First-principles data

[rev-vdW-DF2] CH₃/Si(111) at 1 ML coverage (one CH₃ atop each surface Si), band of the rock of CH3 bonded to Si (18 modes per cell), 1.2 nm² cell (remark: not checked against measurements): IR intensity per cell with the field normal to the surface = 0.2 km/mol
[RPBE] Σ11 (554)/(-1-18)[1-10] asymmetric tilt grain boundary in bcc Mo (remark: the same calculation in r2SCAN missed its lab check): grain boundary energy = 1.925 J/m^2
[DFT-PBEsol] nickel at the Σ5 [001](210) symmetrical tilt grain boundary in fcc rhodium, substituting for Rh, 1.24 solute atoms per nm² (remark: the functionals differ on the solute's moment): Ni impurity moment = 0.00 μB
[ωB97M-V//ωB97X-D3(BJ)] gas-phase dissociation ScCl2(SMe)⁻ → ScCl2⁻ + SMe (remark: not checked against measurements): energy of dissociation at 0 K = 3.69 eV
[r2SCAN+rVV10 on rescaled r2SCAN geometries] AlTa₂C in No. 194, one H atom captured by the Al monovacancy (remark: not checked against measurements): common logarithm of the vacancy content per matrix atom that puts half of the H in H–vacancy complexes at 100 °C = -16.4, common logarithm of the vacancy content per matrix atom that puts half of the H in H–vacancy complexes at 400 °C = -9.2, common logarithm of the vacancy content per matrix atom that puts half of the H in H–vacancy complexes at 800 °C = -5.8
[r2SCAN with HSE06 band edges] orthorhombic yttrium fluoride in No. 62, Ge at the Y position (GeY) (remark: the host's gap may be too narrow; this method missed its lab check): (+/-) charge transition level above the VBM = 4.36 eV, (+/-) charge transition level below the CBM = 5.89 eV, (-/2-) charge transition level above the VBM = 8.62 eV, (-/2-) charge transition level below the CBM = 1.63 eV
[r2SCAN+rVV10] NH₂/H-terminated AlN(101̄0), with one NH₂ per surface Al and one H per surface N, reaction N-AlEt2* + NH3 + NH3 → N-AlEt(NH2)* + C2H6 + NH3 (co-reactant's ligand exchange; following N-H* + AlEt3 → N-AlEt2* + C2H6; the grafted Al is bonded to one N and one NH2 of the surface), 0.93 nm² cell: Bader atomic charge Q(Al) of the reacting atom in the transition-state structure = 2.47 e, Bader atomic charge Q(C) of the reacting atom in the transition-state structure = -0.50 e
[HISS] an O vacancy in amorphous In-Zn oxide (In:Zn = 2:1), 168-atom sample no. 3, Fermi level at the conduction band minimum, against ½O2 (remark: a learned potential made the glass; not checked against measurements; corrected for the glass's own relaxation): formation energy at the most stable site in charge state +2 = 2.39 eV